Calculated properties

DFT-r2SCAN predicts that an H atom (of a hydroxyl; nearest O at 0.968 and 2.15 Å; its O has Ga at 1.90 Å (which has 3 O), Ga at 1.97 Å (5 O)) at interstitial H (charge -1; as a hydroxyl; nearest metals Ga at 2.4 Å, Ga at 2.5 Å, Zn at 2.8 Å, Ga at 2.9 Å and Ga at 3.0 Å) in amorphous oxide of Ga and Zn in the atomic ratio 5:1 (remark: such values missed their lab check, which had only other elements; a learned potential made the glass; metals trap two of the electrons; includes a lasting rearrangement of the glass) has a ²H quadrupolar coupling constant (C_Q) of 0.287 MHz and an EFG asymmetry parameter η of 0.05. r²SCAN+rVV10 gives the ZrS₂/Al₂Se₃ heterobilayer with polar α-In₂Se₃-type Al₂Se₃ ((1×1)/(1×1) heterostructure, polar layer lattice-matched by strain and polarized away from the ZrS₂ on its six-coordinate side) (remark: not checked against measurements) an interlayer BE of 16.81 meV/Å^2, a d_int (distance between the layers' facing atomic planes) of 3.150 Å, a V(top vacuum) − V(bottom vacuum) of -2.059 V and a sheet density of electrons donated to ZrS₂ by the polar layer of 1.81 ×10¹² cm⁻². r²SCAN+rVV10 gives the reaction Si-O + NH3 → Si-NH2 + H-O of one molecule with one Si-O bond in densified vitreous SiO₂ (pre-reaction complex at a representative 1.62 Å Si–O bond, attacked Si coordinated by 4 O, leaving O by 2 Si at 137° to that bond) (remark: the glass is a bond-switching model; other bonds change too) an internuclear distance r between the attacked silicon and the leaving oxygen of 1.62 Å, a Si–N distance (attacked atom to the molecule's N) of 3.69 Å, a distance between the N of the molecule and the transferred H of 1.02 Å and a leaving O–transferred H separation of 4.44 Å. DFT-HSE06 predicts that the carbon-carbon pair (C_O–C_O) in monoclinic ZrO₂ in P2₁/c (charge +1, spin 1/2, on the O site with 3 Zr at a mean 2.09 Å and the O site with 3 Zr at a mean 2.09 Å, about C1 symmetry, nucleus: Zr with 5 O at 2.09 to 2.20 Å and 2 C at 2.24 to 2.33 Å, 2.33 Å from the atom with the most spin) (remark: hardly checked against measurements for such a metal; the orbital term is left out, and may be large; the isotropic part lacks core polarization) has a b(⁹¹Zr) (axial hf coupling, A∥ = a + 2b) of -16.6 MHz.